Simulation summary

Compound	Symmetry	Theory	Remark	Result
La3ScSe6	Cmc2_1, no. 36	r2SCAN+rVV10	-	5d-projected electron count per La site in the occupied bands 1.7; 4f-projected electron count per La site in the occupied bands 0.2; occupied La 4f band centre relative to the VBM -0.96 eV; 3d-projected electron count per Sc site in the occupied bands 1.6; 4p-projected electron count per Se site in the occupied bands 4.7; occupied Se 4p band centre relative to the VBM -1.55 eV
Lu6FeSb2	P-62m	r2SCAN	-	intensity reflection coefficient at 450 nm 41 %; intensity reflection coefficient at 550 nm 42 %; intensity reflection coefficient at 633 nm 43 %; intensity reflection coefficient at 650 nm 44 %
C13H13NO	P-1, no. 2	r2SCAN+rVV10 shifted to the HSE06 gap	-	threshold energy for direct absorption of 1 per micrometer 4.61 eV; computed energy difference ΔE (absorption onset minus band gap) 0.10 eV; threshold energy for direct absorption of 10 per micrometer 4.72 eV; direct contribution to the absorption coefficient at 589 nm 0.00 per μm; ideal solar cell efficiency for a 0.5 μm thick absorber with direct absorption only 0.0 %
DySnF7	P21	HSE06	4f levels left out	computed E_g (direct) 7.45 eV; computed E_g^SOC 7.45 eV; computed smallest same-k valence-to-conduction gap with SOC 7.45 eV
YMgNi2Ge2	P-3m1	r2SCAN	-	closest Ni–Ge contact distance 2.39 Å; closest Mg–Ni contact distance 2.65 Å; closest Y–Ge contact distance 3.03 Å
ClEr2H2I3	P3m1, no. 156	r2SCAN+rVV10 shifted to the HSE06 gap	-	index of refraction at 589 nm for light polarized perpendicular to the c-axis 2.36; refractive index for 589 nm light polarised parallel to the c-axis 2.30
Sr2Co(OH)6	P21/c	r2SCAN+U	-	magnetic moment per atom 0.0 Bohr magnetons per atom
C4NTi4W	R-3m, no. 166	r2SCAN	-	unscreened intraband plasma energy 4.85 eV; minimum unscreened plasma energy over polarizations 4.75 eV; position of the lowest plasmon resonance 23.68 eV; solar energy absorption of an opaque layer 46 %; visible light transmittance of a 10 nm film 43 %; hyperbolic bandwidth 0.00 eV
Br6KLi2Mn	P-1, no. 2	r2SCAN+U+rVV10	-	formation energy -1.4 eV per atom
EuYAgTe3	Cmcm	HSE06	-	computed E_g (direct) 1.39 eV
O6Pd2Sn	C2/m, no. 12	r2SCAN+rVV10	-	conduction-band effective mass along b 1.1 mₑ; electron effective mass in a direction tilted 9 degrees from the perpendicular to the ab plane 1.1 mₑ; effective electron mass at 9° to the a direction 2.0 mₑ
LiCa3RuO6	R-3c	r2SCAN	-	magnetic moment per atom 0.0 Bohr magnetons per atom
AsLa6Sb2Te3	C2/m, no. 12	r2SCAN+rVV10	-	formation energy -1.8 eV per atom
Pd6B	C2/c	r2SCAN	-	K_0 173 GPa
Cs2Na(CO3)2	R-3m	r2SCAN	-	on-site magnetic moment m_O 0.11 μ_B
O4TiW	P2/m, no. 10	r2SCAN+U	-	modulus of rigidity 100 GPa; E 264 GPa; Poisson coefficient 0.32; theoretical density 7.41 g/cm³; bulk modulus B 242 GPa; A_U 1.7